Calculated properties

Q: What does r²SCAN give for Ni5Cu7 (041) (Cmmm)?
A: The surface energy per unit area is 2.01 J/m2.